{"compound": "KCaGaNF", "space_group": "No. 129", "method": "r2SCAN meta-GGA", "shear modulus G [GPa]": 34, "Young's modulus [GPa]": 85}
{"compound": "GaS", "space_group": "No. 58", "method": "r2SCAN meta-GGA", "shear modulus G [GPa]": 22, "Young's modulus [GPa]": 55}
{"compound": "Ba3CaMg5Bi6", "space_group": "Cm", "method": "r2SCAN meta-GGA", "shear modulus G [GPa]": 22, "Young's modulus [GPa]": 55}
{"compound": "HfTeO4", "space_group": "No. 29", "method": "r2SCAN+D4", "shear modulus G [GPa]": 36, "Young's modulus [GPa]": 94}
{"compound": "K2Cu3(SeO3)4", "space_group": "No. 2", "method": "r2SCAN meta-GGA", "shear modulus G [GPa]": 10, "Young's modulus [GPa]": 27}
{"compound": "Sc4TiO8", "space_group": "Amm2", "method": "r2SCAN meta-GGA", "shear modulus G [GPa]": 57.4, "Young's modulus [GPa]": 153}
{"compound": "YCuAsO", "space_group": "No. 129", "method": "r2SCAN meta-GGA", "shear modulus G [GPa]": 34, "Young's modulus [GPa]": 90}
{"compound": "FeCr(BO3)2", "space_group": "No. 148", "method": "r2SCAN+U", "shear modulus G [GPa]": 114, "Young's modulus [GPa]": 288}
{"compound": "ordered Cd0.5Zn0.5MnO2", "space_group": "No. 82", "method": "r2SCAN+U", "shear modulus G [GPa]": 25, "Young's modulus [GPa]": 70}
{"compound": "AgMg4ScS6", "space_group": "No. 70", "method": "r2SCAN meta-GGA", "shear modulus G [GPa]": 46.4, "Young's modulus [GPa]": 117}
{"compound": "MgSb2", "space_group": "Immm", "method": "r2SCAN+rVV10", "shear modulus G [GPa]": 27, "Young's modulus [GPa]": 71}
{"compound": "BeB6C", "space_group": "No. 12", "method": "r2SCAN meta-GGA", "shear modulus G [GPa]": 168, "Young's modulus [GPa]": 409}
{"compound": "Ga3Se2S", "space_group": "No. 12", "method": "r2SCAN+rVV10", "shear modulus G [GPa]": 16, "Young's modulus [GPa]": 41}
{"compound": "Sc2Te", "space_group": "No. 62", "method": "r2SCAN meta-GGA", "shear modulus G [GPa]": 42, "Young's modulus [GPa]": 106}
{"compound": "W2ReC3", "space_group": "No. 187", "method": "r2SCAN meta-GGA", "shear modulus G [GPa]": 300, "Young's modulus [GPa]": 726}
{"compound": "GeB2O5", "space_group": "No. 5", "method": "r2SCAN meta-GGA", "shear modulus G [GPa]": 83, "Young's modulus [GPa]": 197}
{"compound": "GeVO3", "space_group": "No. 148", "method": "r2SCAN+U", "shear modulus G [GPa]": 105, "Young's modulus [GPa]": 270}
{"compound": "TiTaTe4", "space_group": "No. 10", "method": "r2SCAN+D4", "shear modulus G [GPa]": 21, "Young's modulus [GPa]": 50}
{"compound": "Zn15Al4O20", "space_group": "No. 82", "method": "r2SCAN meta-GGA", "shear modulus G [GPa]": 43, "Young's modulus [GPa]": 116}
{"compound": "CsAgCuNbTe4", "space_group": "No. 40", "method": "r2SCAN meta-GGA", "shear modulus G [GPa]": 6, "Young's modulus [GPa]": 17}
{"compound": "WNiB", "space_group": "No. 189", "method": "r2SCAN meta-GGA", "shear modulus G [GPa]": 177, "Young's modulus [GPa]": 450}
{"compound": "ordered CsCdIn0.5Al0.5Te3", "space_group": "No. 15", "method": "r2SCAN meta-GGA", "shear modulus G [GPa]": 9, "Young's modulus [GPa]": 23}
{"compound": "GeTe2O8", "space_group": "No. 9", "method": "r2SCAN+rVV10", "shear modulus G [GPa]": 72, "Young's modulus [GPa]": 176}
{"compound": "ZnGaO(BO3)", "space_group": "Pnma", "method": "r2SCAN meta-GGA", "shear modulus G [GPa]": 68, "Young's modulus [GPa]": 182}